MgAlSi (P4/nmm) by WC -> density of states within about 0.2 eV of the Fermi energy 0.344 states/eV per atom